DFT results

Calculations on Lu₃GeV₇WO₂₄ (P1) with HSE06 yield a decomposition energy ΔE_d (compound minus competing phases) of 73 meV atom⁻¹.

With r2SCAN+rVV10, we obtain for Tl₂BaO₂ (R-3m) a modulus of rigidity of 15 GPa and an elastic modulus (E) of 40 GPa.

With r²SCAN, we obtain for NbCo₄P₂ (P4₂/mnm) an average volume per atom of 12 Å³ per atom.

Calculations on CuInZrS₃ (Cmcm) with HSE06 yield a calculated electronic band gap of 0.9 eV.

With r2SCAN+rVV10, we obtain for Sr5Ta6O20 (Cm) a magnetic moment per atom of 0.0 Bohr magnetons per atom.

With r2SCAN+rVV10, we obtain for Y4GeSe8 (F-43m) a magnetic moment per atom of 0.0 Bohr magnetons per atom.

With r2SCAN+rVV10, we obtain for Y₂ThO₄ClF (P-3m1) a calculated density of 6.19 g/cm³, a decomposition energy ΔE_d (compound minus competing phases) of 64 meV atom⁻¹ and a crystal binding energy relative to isolated atoms of 7.13 eV per atom.

Calculations on CdAl₃PbAs₅ (P1) with r2SCAN+rVV10 yield a magnetic moment per atom of 0.0 Bohr magnetons per atom.

Calculations on the (101) face of AlCr₂O₆ (P4₂/mnm) with r²SCAN yield a surface energy σ of 0.3 J m⁻².

With r²SCAN, we obtain for the (11-22) face of Zr₃Nb₂Ga₃C (P6₃/mcm) an electron work function of 3.7 eV.

Calculations on NaLiBe₃O₄ (P-1) with HSE06 yield a calculated electronic band gap of 7.6 eV.

Calculations on the (0001) face of Nb₅N₆ (P6₃/mcm) with r²SCAN yield a surface energy σ of 2.3 J m⁻².

With HSE06, we obtain for K₂CaF₄ (I4/mmm) a calculated electronic band gap of 8.0 eV.

Calculations on the (110) face of HfTa₂ON₄ (Cmcm) with r²SCAN yield a surface energy σ of 1.3 J m⁻².

With r²SCAN, we obtain for the (001) surface of Ca3Pt2 (C2/m) a surface energy σ of 0.4 J m⁻².

Calculations on Ni₄O₂(OH)₃F (P2/m) with r2SCAN+U yield a calculated density of 5.06 g/cm³ and a decomposition energy ΔE_d (compound minus competing phases) of 16 meV atom⁻¹.

Calculations on the (101) face of ThFe₂B₂ (Fddd) (no spin) with r²SCAN yield a surface energy σ of 2.1 J m⁻².

With r²SCAN, we obtain for BaAc₂Al₂TiO₉ (P3m1) a calculated density of 7.77 g/cm³, a decomposition energy ΔE_d (compound minus competing phases) of 15 meV atom⁻¹ and a crystal binding energy relative to isolated atoms of 6.62 eV per atom.

Calculations on Lu₂BeO₄ (Pnma) with r²SCAN yield a K_0 of 167 GPa.

Calculations on PbScHf₃Ta₂Sb₃S₁₈ (P321) with r²SCAN yield a heat of formation of -1.1 eV per atom.

Calculations on GdGe₂₆Si₂₆Bi (R3m) with r²SCAN yield a heat of formation of 0.0 eV per atom.

With r²SCAN, we obtain for the (20-21) face of LaGd (P6₃/mmc) an electron work function of 3.1 eV.

Calculations on the (10-14) face of ScZnAsS (R3m) with r2SCAN+rVV10 yield a surface energy σ of 0.9 J m⁻².

Calculations on the (001) face of KIr₄GaAl₂Ge (P4/nmm) with r2SCAN+rVV10 yield an electron work function of 2.2 eV.